Relaxed structures from a DFT study of interstitial H in amorphous Al-Sn-Zn oxide (Al:Sn:Zn = 1:2:4)

They can include metastable forms and reference structures, such as a clean host or a free molecule. Learned potentials proposed many of the starting structures, and made any amorphous part.

A periodic cell (Al10HO95Sn20Zn40, charge -1), relaxed in HSE06:
166
Lattice="12.6498 0 0 0 12.6498 0 0 0 12.6498" pbc="T T T"
O 7.419 6.051 0.044
O 12.104 0.617 0.094
O 5.323 11.039 0.121
O 10.157 8.14 0.157
Zn 5.546 3.137 0.255
O 4.397 6.91 0.32
O 5.456 1.241 0.491
O 1.831 6.059 0.547
O 12.422 3.7 0.729
Al 3.582 10.942 0.723
O 9.874 5.033 0.808
Sn 9.927 10.192 0.835
O 7.519 3.416 0.939
O 2.966 9.261 0.891
O 1.517 11.339 1.032
Sn 3.501 5.34 1.31
Sn 0.809 9.458 1.377
O 8.102 9.356 1.459
O 2.012 1.244 1.643
Zn 10.186 6.87 1.602
O 10.174 2.165 1.653
Zn 8.272 1.845 1.81
Zn 6.954 5.307 1.802
Zn 11.179 0.35 1.898
O 5.232 4.379 1.92
Zn 4.399 8.104 1.866
O 9.64 11.841 1.936
O 11.598 9.832 2.009
Zn 1.183 2.974 2.072
Sn 10.912 4.038 2.244
Zn 5.222 0.579 2.3
O 3.849 11.716 2.364
O 2.689 4.051 2.737
O 5.567 9.303 2.696
O 7.165 0.678 2.808
O 11.426 5.931 2.776
Sn 1.878 12.259 2.938
O 3.526 6.709 2.956
O 6.47 6.689 3.022
O 0.958 8.406 3.071
Sn 7.366 8.472 3.093
O 12.642 0.304 3.189
O 9.052 7.289 3.167
Zn 8.209 11.67 3.234
O 12.351 3.205 3.383
Zn 4.545 3.432 3.426
H 1.351 10.628 3.431
O 9.427 4.239 3.666
Zn 4.724 10.593 3.883
O 4.765 1.675 3.989
Zn 12.572 6.794 4.019
Zn 2.796 5.319 4.204
Zn 2.546 8.088 4.153
Zn 12.27 9.622 4.164
O 7.775 9.974 4.312
O 10.37 1.284 4.476
Sn 12.357 1.651 4.637
Zn 5.921 6.018 4.731
Sn 9.571 6.051 4.657
O 10.604 10.509 4.743
Zn 6.515 1.01 4.768
O 2.62 12.325 4.842
Zn 9.196 2.75 4.909
O 11.273 8.015 4.928
O 1.595 6.513 5.025
O 5.707 11.806 4.974
O 4.554 4.633 5.127
O 3.644 9.358 5.127
O 1.54 2.279 5.182
O 8.291 12.466 5.167
Zn 3.311 1.403 5.25
O 7.722 5.42 5.567
O 11.277 5.539 5.645
Sn 10.226 12.207 5.599
Al 10.037 9.132 5.783
O 12.244 0 5.919
O 7.464 2.402 5.899
O 6.14 7.529 5.927
O 0.725 9.739 5.87
Zn 2.351 10.707 5.855
O 9.044 7.598 5.983
Sn 7.161 11.014 6.094
O 12.088 2.487 6.594
O 9.61 3.657 6.625
Zn 4.785 8.701 6.571
O 8.957 10.365 6.745
Al 1.38 2.884 6.848
Al 7.566 7.059 6.829
O 3.271 2.803 6.906
Al 4.315 4.243 6.864
Zn 1.717 6.142 6.9
Zn 11.56 7.156 6.866
Sn 7.73 3.993 7.196
Sn 11.357 4.29 7.27
O 0.765 4.475 7.345
O 10.048 0.49 7.365
Zn 8.222 1.153 7.415
O 11.032 9.031 7.361
O 5.857 10.2 7.421
O 6.717 0.008 7.47
O 3.455 5.591 7.524
Sn 12.029 0.759 7.79
Sn 0.327 9.497 7.804
O 5.744 3.865 7.923
O 0.676 7.421 7.945
O 7.729 5.753 8.075
O 2.259 10.125 8.078
O 1.207 1.751 8.286
O 10.823 5.939 8.304
O 7.828 8.245 8.28
O 0.034 11.598 8.373
O 3.695 12.634 8.426
O 4.794 8.074 8.474
Zn 3.378 1.818 8.646
Zn 9.503 9.549 8.566
O 8.378 2.604 8.782
Sn 5.514 11.844 8.831
Zn 9.113 6.723 9.041
Zn 3.95 6.461 9.145
Zn 2.077 11.813 9.111
O 11.257 3.397 9.198
Sn 6.346 9.071 9.336
Zn 3.285 9.123 9.357
O 7.3 10.882 9.6
O 10.059 11.109 9.599
Zn 1.029 6.465 9.71
O 11.426 0.955 9.753
Al 9.883 2.048 9.837
Al 5.505 4.057 9.752
O 12.506 9.475 9.802
Zn 0.415 2.786 9.878
O 3.958 3.163 9.867
O 4.751 10.307 9.922
O 9.857 8.229 10.149
Zn 10.91 5.117 10.166
O 5.262 5.676 10.227
O 2.619 7.509 10.245
Sn 11.867 11.454 10.32
O 5.707 0.443 10.438
Zn 7.18 1.715 10.354
O 8.782 0.699 10.473
O 1.402 4.549 10.49
Al 8.651 11.6 10.498
O 9.131 5.646 10.729
O 1.074 11.995 10.769
O 6.669 3.46 10.979
O 12.133 6.408 10.985
Al 2.74 3.527 11.112
O 6.798 8.391 11.21
O 1.684 2.106 11.294
Sn 11.559 8.401 11.257
O 9.84 2.997 11.37
Zn 5.832 6.678 11.731
Zn 8.603 7.494 11.65
O 11.34 10.401 11.976
Al 5.048 12.639 12.011
Sn 8.488 4.371 12.107
O 8.57 10.872 12.077
Zn 2.514 7.634 12.206
O 3.32 12.311 12.178
Zn 0.425 5.191 12.305
Sn 1.448 0.45 12.444
O 0.593 8.419 12.393
O 3.72 3.94 12.475
Zn 11.214 2.299 12.551
Zn 6.899 9.984 12.621

A periodic cell (Al10HO95Sn20Zn40, charge +1), relaxed in r2SCAN:
166
Lattice="12.6498 0 0 0 12.6498 0 0 0 12.6498" pbc="T T T"
O 12.101 0.596 0.089
O 7.393 6.051 0.068
O 5.403 11.075 0.08
O 10.15 8.078 0.165
Zn 5.513 3.161 0.288
O 4.382 6.915 0.32
O 5.492 1.266 0.511
O 1.801 6.043 0.487
Al 3.694 10.928 0.645
O 12.433 3.649 0.722
O 2.969 9.299 0.718
O 9.867 5.007 0.82
Sn 9.921 10.117 0.847
O 7.479 3.426 0.974
O 1.461 11.427 1.018
Sn 0.817 9.555 1.205
Sn 3.453 5.357 1.306
O 8.101 9.284 1.463
O 10.154 2.095 1.608
Zn 10.21 6.826 1.641
O 1.973 1.25 1.708
Zn 8.242 1.853 1.824
Zn 6.907 5.294 1.814
Zn 4.394 8.15 1.827
Zn 11.178 0.318 1.862
O 5.168 4.402 1.969
O 11.621 9.642 2.018
O 9.702 11.743 1.994
Zn 1.195 2.999 2.106
Sn 10.916 3.963 2.216
Zn 5.244 0.569 2.3
O 3.873 11.67 2.316
O 11.531 5.856 2.716
O 5.561 9.323 2.681
O 7.172 0.662 2.824
O 2.628 4.135 2.8
O 3.323 6.896 2.893
Sn 1.945 12.177 2.882
O 6.427 6.684 3.023
Sn 7.354 8.453 3.127
O 9.089 7.234 3.232
O 1.421 9.818 3.158
Zn 8.239 11.678 3.254
O 12.612 12.538 3.264
O 12.316 3.018 3.364
Zn 4.449 3.427 3.457
O 9.409 4.12 3.639
Zn 12.22 10.267 3.869
Zn 4.706 10.563 3.906
O 4.727 1.655 3.972
Zn 2.407 8.303 4.104
Zn 2.812 5.5 4.205
Zn 12.429 6.483 4.23
O 7.77 9.982 4.328
O 10.343 1.152 4.458
Sn 12.339 1.45 4.62
Sn 9.399 5.869 4.691
Zn 5.847 6.074 4.744
O 10.549 10.516 4.721
Zn 6.481 1.015 4.78
O 2.582 12.141 4.779
Zn 9.179 2.616 4.901
O 1.536 6.695 4.979
O 11.568 8.171 4.973
O 5.631 11.825 4.986
O 4.491 4.7 5.104
Zn 3.301 1.25 5.207
O 1.53 2.072 5.157
O 3.663 9.347 5.177
O 8.222 12.482 5.19
H 12.363 8.683 5.342
O 7.603 5.404 5.545
O 11.227 5.625 5.625
Sn 10.119 12.153 5.733
Al 10.063 9.14 5.781
O 7.446 2.39 5.905
O 6.213 7.635 5.858
O 0.667 9.724 5.892
O 9.126 7.575 5.962
Zn 2.372 10.617 5.971
O 12.17 12.532 5.988
Sn 7.101 11.014 6.093
O 12.066 2.431 6.531
O 9.575 3.773 6.484
Zn 4.778 8.674 6.593
O 8.985 10.43 6.743
Al 1.373 2.839 6.771
Al 4.27 4.257 6.842
Al 7.59 7.137 6.83
O 3.247 2.802 6.856
Zn 1.69 6.193 6.867
Zn 11.447 7.123 7.056
Sn 7.696 3.999 7.197
Sn 11.353 4.239 7.217
O 0.754 4.473 7.154
O 10.006 0.569 7.446
O 11.004 9.022 7.377
O 5.835 10.196 7.444
O 6.669 0.02 7.464
Zn 8.15 1.164 7.46
O 3.414 5.625 7.489
Sn 12.025 0.752 7.83
O 5.712 3.896 7.905
Sn 0.314 9.503 7.858
O 7.732 5.797 8.037
O 0.622 7.399 7.965
O 2.271 10.123 8.059
O 1.195 1.765 8.266
O 10.769 5.838 8.33
O 7.851 8.302 8.259
O 0.043 11.587 8.429
O 3.659 12.639 8.388
O 4.813 8.046 8.473
Zn 3.364 1.83 8.616
Zn 9.49 9.562 8.601
O 8.379 2.654 8.765
Sn 5.481 11.856 8.841
O 11.256 3.326 9.122
Zn 3.924 6.445 9.129
Zn 9.075 6.707 9.084
Zn 2.084 11.813 9.138
Zn 3.287 9.112 9.352
Sn 6.343 9.08 9.354
O 7.29 10.902 9.62
O 10.073 11.101 9.643
Al 5.492 4.062 9.748
Zn 1.017 6.413 9.707
O 11.451 0.939 9.819
Al 9.89 2.036 9.812
O 3.948 3.165 9.847
O 12.507 9.456 9.843
Zn 0.408 2.772 9.876
O 4.721 10.308 9.94
O 9.833 8.216 10.145
Zn 10.864 5.006 10.191
O 5.234 5.681 10.229
O 2.592 7.5 10.202
O 5.691 0.495 10.415
Zn 7.177 1.742 10.353
O 1.387 4.536 10.443
Sn 11.88 11.458 10.393
O 8.771 0.716 10.46
Al 8.648 11.61 10.518
O 9.106 5.643 10.742
O 1.117 11.957 10.811
O 6.667 3.477 10.982
O 12.092 6.339 10.963
Al 2.739 3.543 11.094
O 6.799 8.382 11.225
O 1.682 2.119 11.282
O 9.879 3.041 11.326
Sn 11.541 8.331 11.25
Zn 5.819 6.67 11.732
Zn 8.58 7.465 11.689
Al 5.086 0.041 12.003
Sn 8.457 4.362 12.118
O 11.418 10.354 12.06
O 8.598 10.857 12.093
Zn 2.538 7.607 12.15
O 3.359 12.345 12.194
Zn 0.37 5.164 12.302
Sn 1.472 0.492 12.444
O 0.591 8.312 12.386
Zn 11.21 2.266 12.501
O 3.705 3.935 12.48
Zn 6.926 9.953 12.625

A periodic cell (Al10HO95Sn20Zn40, charge +1), relaxed in HSE06:
166
Lattice="12.6498 0 0 0 12.6498 0 0 0 12.6498" pbc="T T T"
O 12.107 0.613 0.093
O 7.391 6.044 0.057
O 5.391 11.078 0.087
O 10.15 8.083 0.159
Zn 5.508 3.157 0.273
O 4.393 6.912 0.324
O 5.462 1.262 0.503
O 1.816 6.061 0.497
O 12.422 3.666 0.731
O 2.966 9.308 0.722
Al 3.69 10.933 0.657
O 9.851 5.001 0.841
Sn 9.914 10.124 0.82
O 7.474 3.419 0.953
O 1.438 11.426 1.032
Sn 0.827 9.552 1.201
Sn 3.46 5.361 1.301
O 8.108 9.287 1.452
O 10.156 2.112 1.628
Zn 10.217 6.828 1.645
O 1.973 1.248 1.687
Zn 8.242 1.856 1.809
Zn 6.893 5.31 1.797
Zn 4.392 8.148 1.828
Zn 11.182 0.321 1.863
O 5.168 4.408 1.96
O 11.614 9.632 1.96
O 9.709 11.731 1.981
Zn 1.189 2.997 2.104
Sn 10.922 3.975 2.228
Zn 5.241 0.57 2.296
O 3.85 11.671 2.322
O 11.553 5.857 2.704
O 5.574 9.312 2.681
O 7.174 0.663 2.816
O 2.636 4.135 2.779
O 3.342 6.882 2.893
Sn 1.922 12.2 2.867
O 6.473 6.69 3.042
Sn 7.371 8.462 3.113
O 1.382 9.752 3.149
O 9.107 7.251 3.246
Zn 8.244 11.677 3.248
O 12.622 12.606 3.252
O 12.316 3.03 3.372
Zn 4.456 3.438 3.456
O 9.44 4.151 3.662
Zn 12.153 10.095 3.831
Zn 4.711 10.558 3.902
O 4.727 1.661 3.971
Zn 2.407 8.279 4.108
Zn 2.813 5.488 4.192
Zn 12.412 6.48 4.246
O 7.773 9.97 4.329
O 10.352 1.169 4.473
Sn 12.341 1.466 4.625
Sn 9.396 5.893 4.701
O 10.543 10.527 4.731
Zn 6.489 1.012 4.772
Zn 5.868 6.07 4.752
O 2.556 12.145 4.753
Zn 9.196 2.641 4.916
O 11.574 8.214 4.917
O 1.534 6.669 4.976
O 5.656 11.813 4.978
O 4.494 4.702 5.108
Zn 3.285 1.252 5.185
O 1.521 2.083 5.168
O 3.658 9.348 5.173
O 8.239 12.474 5.186
H 12.358 8.665 5.375
O 7.625 5.396 5.552
O 11.206 5.657 5.655
Sn 10.136 12.167 5.717
Al 10.047 9.155 5.79
O 7.456 2.396 5.91
O 6.21 7.611 5.885
O 0.673 9.678 5.927
Zn 2.345 10.608 5.938
O 9.125 7.583 5.971
O 12.173 12.551 5.985
Sn 7.118 11.019 6.091
O 12.058 2.434 6.542
O 9.58 3.77 6.512
Zn 4.798 8.69 6.587
O 8.982 10.427 6.741
Al 1.363 2.84 6.78
Al 4.265 4.261 6.844
Al 7.593 7.133 6.843
O 3.237 2.813 6.861
Zn 1.677 6.187 6.869
Zn 11.426 7.12 7.106
Sn 7.701 3.993 7.202
Sn 11.348 4.234 7.234
O 0.736 4.468 7.162
O 10.013 0.551 7.431
O 11.011 9.014 7.366
O 5.86 10.201 7.437
O 6.678 0.011 7.466
Zn 8.161 1.16 7.455
O 3.407 5.625 7.488
Sn 12.019 0.749 7.825
O 5.713 3.896 7.901
Sn 0.321 9.492 7.873
O 7.732 5.784 8.033
O 0.615 7.393 7.979
O 2.259 10.124 8.083
O 1.185 1.756 8.261
O 10.759 5.817 8.348
O 7.851 8.289 8.273
O 0.032 11.584 8.42
O 3.676 12.641 8.414
O 4.823 8.066 8.476
Zn 3.375 1.836 8.604
Zn 9.495 9.556 8.601
O 8.379 2.647 8.76
Sn 5.494 11.856 8.84
O 11.259 3.327 9.137
Zn 3.946 6.456 9.116
Zn 9.062 6.69 9.098
Zn 2.08 11.818 9.136
Sn 6.351 9.088 9.346
Zn 3.302 9.117 9.352
O 7.297 10.899 9.613
O 10.068 11.1 9.639
Al 5.492 4.061 9.745
Zn 1.025 6.423 9.732
O 11.44 0.93 9.8
Al 9.89 2.038 9.815
O 12.489 9.454 9.838
Zn 0.422 2.771 9.868
O 3.95 3.165 9.85
O 4.745 10.312 9.927
O 9.845 8.205 10.144
Zn 10.869 5.013 10.205
O 5.242 5.678 10.219
O 2.609 7.5 10.204
O 5.698 0.477 10.422
Zn 7.176 1.738 10.363
Sn 11.872 11.452 10.37
O 8.773 0.717 10.458
O 1.387 4.53 10.459
Al 8.649 11.614 10.51
O 9.109 5.637 10.758
O 1.093 11.965 10.808
O 6.665 3.476 10.974
O 12.097 6.352 10.977
Al 2.74 3.537 11.097
O 6.8 8.386 11.209
O 1.691 2.11 11.284
O 9.865 3.037 11.333
Sn 11.536 8.339 11.254
Zn 5.819 6.672 11.72
Zn 8.583 7.465 11.689
Al 5.066 0.033 12
O 11.389 10.359 12.028
Sn 8.461 4.362 12.126
O 8.59 10.869 12.086
Zn 2.547 7.614 12.151
O 3.34 12.33 12.195
Zn 0.387 5.177 12.319
Sn 1.46 0.487 12.438
O 0.59 8.338 12.374
Zn 11.201 2.279 12.523
O 3.7 3.946 12.479
Zn 6.921 9.962 12.608

A periodic cell (Al10HO95Sn20Zn40, charge +1), relaxed in r2SCAN:
166
Lattice="12.6498 0 0 0 12.6498 0 0 0 12.6498" pbc="T T T"
O 7.415 6.041 0.02
O 1.867 5.932 0.097
O 10.131 8.067 0.107
O 5.46 11.051 0.088
Zn 5.571 3.13 0.276
O 4.427 6.911 0.305
O 5.502 1.237 0.497
Zn 0.005 5.658 0.49
O 12.413 3.663 0.737
O 2.917 9.347 0.717
Al 3.783 10.871 0.678
O 9.864 5.005 0.806
O 7.506 3.42 0.939
Sn 9.944 10.086 0.851
O 1.287 11.458 1.062
Sn 3.445 5.304 1.163
Sn 0.738 9.575 1.22
O 8.127 9.255 1.472
O 10.165 2.079 1.584
Zn 10.111 6.834 1.613
O 2.009 1.238 1.675
Zn 11.205 0.3 1.816
Zn 8.252 1.821 1.779
Zn 6.912 5.311 1.773
O 5.174 4.418 1.916
O 9.706 11.75 1.937
Zn 4.619 7.922 1.964
Zn 1.156 2.943 2.054
O 11.561 9.53 2.058
Sn 10.899 3.933 2.2
Zn 5.243 0.547 2.291
O 11.791 5.928 2.33
O 3.847 11.653 2.319
O 2.609 4.116 2.658
O 3.217 6.838 2.742
O 5.581 9.345 2.682
O 7.185 0.634 2.79
O 6.301 6.74 2.949
Sn 1.888 12.162 2.882
Sn 7.372 8.446 3.131
O 1.4 9.77 3.147
O 12.618 0.074 3.209
O 8.993 7.076 3.203
Zn 8.297 11.665 3.249
O 12.328 3.123 3.391
Zn 4.447 3.432 3.389
O 9.446 4.16 3.614
O 4.758 1.672 3.944
Zn 4.66 10.565 3.898
Zn 2.425 8.274 4.004
Zn 2.713 5.453 4.08
Zn 12.327 6.617 4.071
Zn 12.238 9.762 4.133
O 7.86 9.906 4.367
O 10.337 1.204 4.45
Sn 12.333 1.519 4.604
Zn 6.52 1.005 4.736
Zn 5.818 6.059 4.712
O 10.535 10.554 4.682
O 2.615 12.153 4.747
Sn 9.337 5.835 4.784
O 11.308 8.117 4.842
Zn 9.193 2.659 4.892
O 1.492 6.685 4.864
O 5.659 11.802 4.94
O 4.426 4.7 5.026
Zn 3.304 1.274 5.143
O 1.54 2.101 5.134
O 3.634 9.316 5.151
O 8.232 12.461 5.154
O 7.498 5.286 5.458
O 11.267 5.588 5.47
Al 9.965 9.154 5.686
Sn 10.15 12.179 5.684
O 7.495 2.364 5.895
O 6.158 7.589 5.875
O 0.663 9.878 5.861
O 9.03 7.547 5.985
Zn 2.399 10.653 5.964
O 12.185 12.593 5.977
Sn 7.098 11.015 6.091
O 9.573 3.944 6.425
H 0.979 8.124 6.416
O 12.039 2.483 6.515
Zn 4.739 8.668 6.591
Al 1.395 2.841 6.749
O 8.939 10.421 6.748
O 3.268 2.813 6.827
Al 4.289 4.264 6.778
Zn 1.765 6.076 6.783
Zn 11.461 7.229 6.756
Al 7.522 7.191 6.897
O 0.786 4.474 7.076
Sn 7.687 3.995 7.163
Sn 11.393 4.322 7.176
O 0.765 7.692 7.281
O 10.96 9.083 7.314
O 6.66 0.018 7.447
O 9.998 0.558 7.418
O 3.481 5.648 7.438
O 5.805 10.195 7.43
Zn 8.152 1.145 7.462
Sn 12.001 0.815 7.806
Sn 0.19 9.72 7.805
O 5.724 3.91 7.856
O 7.788 5.799 7.996
O 2.211 10.171 8.054
O 1.201 1.755 8.217
O 10.969 5.996 8.241
O 7.809 8.314 8.295
O 3.666 12.621 8.351
Zn 3.403 1.819 8.541
O 4.762 8.054 8.479
O 12.644 11.67 8.463
Zn 9.477 9.58 8.576
O 8.403 2.669 8.716
Sn 5.476 11.847 8.828
Zn 9.202 6.684 8.988
O 11.257 3.407 9.085
Zn 3.871 6.438 9.123
Zn 2.102 11.838 9.154
Zn 3.217 9.122 9.312
Sn 6.298 9.085 9.368
O 7.282 10.894 9.616
Al 5.53 4.039 9.709
O 10.09 11.104 9.666
O 11.448 1.011 9.796
Al 9.879 2.074 9.789
Zn 0.438 2.773 9.842
O 12.518 9.452 9.802
O 4.103 2.998 9.85
O 4.685 10.31 9.934
O 1.64 4.325 10.129
O 9.878 8.204 10.085
Zn 10.979 5.062 10.168
O 5.202 5.647 10.194
O 2.599 7.514 10.257
O 5.698 0.457 10.42
O 8.765 0.716 10.417
Zn 7.164 1.72 10.368
Sn 11.871 11.518 10.447
Al 8.645 11.606 10.512
O 9.165 5.636 10.678
Zn 1.332 6.089 10.669
O 1.137 11.912 10.814
O 6.736 3.491 10.933
Al 2.833 3.392 11.033
O 12.09 6.28 11.185
Sn 11.573 8.322 11.215
O 6.798 8.367 11.214
O 1.72 2.035 11.261
O 9.878 3.024 11.317
Zn 8.604 7.457 11.585
Zn 5.839 6.636 11.675
Al 5.087 0.002 12.002
Sn 8.483 4.361 12.063
O 11.476 10.327 12.079
O 8.629 10.824 12.076
Zn 2.686 7.801 12.208
O 3.369 12.265 12.234
Sn 1.489 0.449 12.448
O 3.785 3.869 12.407
Zn 11.249 2.288 12.466
O 0.566 8.229 12.47
O 12.081 0.575 12.634
Zn 6.97 9.918 12.619

A periodic cell (Al10HO95Sn20Zn40, charge +1), relaxed in HSE06:
166
Lattice="12.6498 0 0 0 12.6498 0 0 0 12.6498" pbc="T T T"
O 12.098 0.607 0.018
O 7.417 6.034 0.008
O 1.871 5.957 0.127
O 10.133 8.08 0.109
O 5.438 11.053 0.086
Zn 5.567 3.127 0.259
O 4.436 6.902 0.314
O 5.481 1.234 0.482
Zn 0.008 5.666 0.502
O 12.399 3.682 0.75
O 2.899 9.364 0.71
Al 3.763 10.881 0.678
O 9.848 4.999 0.822
Sn 9.944 10.103 0.834
O 7.502 3.417 0.918
O 1.291 11.463 1.079
Sn 3.449 5.305 1.164
Sn 0.746 9.58 1.231
O 8.136 9.269 1.465
O 2.01 1.253 1.649
O 10.164 2.098 1.604
Zn 10.111 6.836 1.613
Zn 11.207 0.307 1.827
Zn 8.252 1.828 1.766
Zn 6.905 5.316 1.756
O 5.174 4.42 1.908
O 9.706 11.754 1.927
Zn 4.665 7.878 1.989
O 11.559 9.57 2.022
Zn 1.148 2.956 2.05
Sn 10.898 3.944 2.21
Zn 5.25 0.55 2.28
O 11.781 5.928 2.342
O 3.84 11.661 2.316
O 2.616 4.117 2.644
O 5.601 9.333 2.679
O 7.187 0.641 2.786
O 3.247 6.816 2.752
Sn 1.899 12.224 2.857
O 6.334 6.748 2.958
Sn 7.395 8.457 3.117
O 1.374 9.689 3.145
O 12.64 0.112 3.212
O 8.998 7.092 3.209
Zn 8.298 11.668 3.244
O 12.322 3.124 3.392
Zn 4.456 3.439 3.389
O 9.469 4.183 3.631
O 4.753 1.673 3.941
Zn 4.672 10.556 3.886
Zn 2.43 8.245 4.002
Zn 2.725 5.438 4.08
Zn 12.32 6.598 4.096
Zn 12.226 9.74 4.127
O 7.869 9.891 4.369
O 10.348 1.213 4.46
Sn 12.335 1.534 4.614
Zn 6.524 1 4.73
Zn 5.849 6.045 4.719
O 10.54 10.558 4.697
O 2.597 12.168 4.717
Sn 9.338 5.859 4.781
O 11.285 8.109 4.84
Zn 9.209 2.678 4.906
O 1.493 6.656 4.867
O 5.684 11.785 4.932
O 4.437 4.695 5.033
Zn 3.295 1.284 5.142
O 1.532 2.115 5.144
O 3.637 9.314 5.143
O 8.248 12.451 5.151
O 7.53 5.264 5.454
O 11.239 5.587 5.496
Al 9.956 9.161 5.69
Sn 10.164 12.189 5.668
O 7.499 2.364 5.898
O 6.159 7.558 5.899
O 0.653 9.867 5.866
Zn 2.379 10.643 5.915
O 9.029 7.543 5.996
O 12.186 12.611 5.973
Sn 7.114 11.017 6.091
H 0.95 8.116 6.411
O 12.034 2.482 6.527
O 9.58 3.907 6.465
Zn 4.762 8.676 6.583
O 8.928 10.404 6.743
Al 1.385 2.839 6.76
O 3.261 2.817 6.832
Al 4.287 4.264 6.783
Zn 1.75 6.067 6.795
Zn 11.433 7.229 6.771
Al 7.525 7.187 6.912
O 0.768 4.465 7.091
Sn 7.695 3.985 7.165
Sn 11.384 4.312 7.196
O 0.745 7.688 7.275
O 10.962 9.087 7.312
O 6.669 0.003 7.45
O 10.003 0.536 7.4
O 3.473 5.641 7.439
O 5.827 10.194 7.423
Zn 8.161 1.139 7.454
Sn 11.992 0.813 7.802
Sn 0.19 9.715 7.799
O 5.73 3.908 7.852
O 7.79 5.783 7.988
O 2.193 10.165 8.065
O 1.191 1.744 8.214
O 10.96 5.98 8.249
O 7.805 8.297 8.315
O 12.629 11.662 8.441
O 3.68 12.62 8.37
Zn 3.42 1.82 8.536
O 4.768 8.067 8.481
Zn 9.477 9.571 8.574
O 8.401 2.656 8.716
Sn 5.486 11.842 8.825
Zn 9.193 6.67 8.998
O 11.269 3.409 9.107
Zn 3.888 6.445 9.117
Zn 2.095 11.837 9.144
Zn 3.222 9.12 9.309
Sn 6.299 9.089 9.364
O 7.279 10.888 9.616
Al 5.536 4.04 9.706
O 10.074 11.1 9.655
O 11.427 0.991 9.777
Al 9.875 2.066 9.798
Zn 0.461 2.786 9.826
O 12.497 9.453 9.789
O 4.11 2.999 9.853
O 4.698 10.311 9.916
O 1.652 4.335 10.147
O 9.888 8.193 10.092
Zn 10.988 5.081 10.172
O 5.214 5.645 10.185
O 2.617 7.513 10.268
O 5.698 0.442 10.418
O 8.76 0.71 10.421
Zn 7.16 1.713 10.373
Sn 11.86 11.491 10.404
Al 8.64 11.606 10.508
O 9.169 5.629 10.688
Zn 1.341 6.098 10.696
O 1.103 11.93 10.801
O 6.738 3.491 10.927
Al 2.84 3.39 11.034
O 12.096 6.302 11.194
Sn 11.569 8.335 11.224
O 6.794 8.371 11.203
O 1.729 2.033 11.259
O 9.86 3.013 11.326
Zn 8.609 7.462 11.586
Zn 5.839 6.64 11.668
O 11.443 10.342 12.042
Al 5.067 12.647 11.993
Sn 8.486 4.36 12.065
O 8.62 10.835 12.074
Zn 2.697 7.809 12.221
O 3.347 12.264 12.225
Sn 1.472 0.449 12.434
O 3.78 3.882 12.405
Zn 11.234 2.3 12.488
O 0.554 8.265 12.467
Zn 6.962 9.932 12.61
